DFT results

Task: estimate the PET-OMat-S (machine-learned potential) result for Ge3ZnS3Se (R3m) (remark: doubtful: it relaxed to a cell whose proportions differ from the given one's by over 8%).
Answer: lowest optical phonon at the zone centre (negative if imaginary) 14.58 cm⁻¹

Task: estimate the HSE06+D3(BJ) result for triclinic IBrCl2 (P-1).
Answer: lowest optical phonon at the zone centre (negative if imaginary) 47.19 cm⁻¹

Task: estimate the GFN1-xTB (tight binding) result for orthorhombic InAl4P4N (Imm2).
Answer: lowest optical phonon at the zone centre (negative if imaginary) 49.00 cm⁻¹

Q: What does GGA-PBEsol give for rhombohedral PdAu2Sn4 (R-3m)?
A: The lowest optical phonon at the zone centre (negative if imaginary) is 27.78 cm⁻¹.

Q: What does PET-OMat-S (machine-learned potential) give for CrCu4Rh2Pd (P-4m2)?
A: The lowest optical phonon at the zone centre (negative if imaginary) is 94.13 cm⁻¹.

Task: estimate the PET-OMat-S (machine-learned potential) result for trigonal PdNi6Au2In3 (P3m1).
Answer: lowest optical phonon at the zone centre (negative if imaginary) 33.86 cm⁻¹

Q: What does HSE give for Hf2CAs (P63/mmc)?
A: The lowest optical phonon at the zone centre (negative if imaginary) is 81.77 cm⁻¹.

Q: What does GGA-PBEsol give for orthorhombic Ag7Ga (Pmmm)?
A: The lowest optical phonon at the zone centre (negative if imaginary) is 52.37 cm⁻¹.

Task: estimate the PET-OMat-S (machine-learned potential) result for hexagonal HgZnSSe (P63mc).
Answer: lowest optical phonon at the zone centre (negative if imaginary) 26.39 cm⁻¹

Q: What does GGA-PBEsol give for orthorhombic Nb2Co2Al (Immm)?
A: The lowest optical phonon at the zone centre (negative if imaginary) is 115.8 cm⁻¹.

Task: estimate the SevenNet-l3i5 (machine-learned potential) result for tetragonal Gd6Cu2ZnAg3 (I4mm).
Answer: lowest optical phonon at the zone centre (negative if imaginary) 36.33 cm⁻¹

Task: estimate the GGA-PBEsol result for Rb2AuCuTe2 (C2/m).
Answer: lowest optical phonon at the zone centre (negative if imaginary) 14.52 cm⁻¹

Task: estimate the PET-OMat-S (machine-learned potential) result for orthorhombic Ti2MoAl3 (Cmmm).
Answer: lowest optical phonon at the zone centre (negative if imaginary) 183.8 cm⁻¹

Task: estimate the GGA-PBEsol result for 87R-SiC.
Answer: lowest optical phonon at the zone centre (negative if imaginary) 31.94 cm⁻¹

Q: What does EAM (force field) give for trigonal PtCo4Pd (P3m1)?
A: The lowest optical phonon at the zone centre (negative if imaginary) is 52.69 cm⁻¹.

Q: What does rev-vdW-DF2 give for rhombohedral Sr2TeBr2 (R-3m)?
A: The lowest optical phonon at the zone centre (negative if imaginary) is 55.06 cm⁻¹.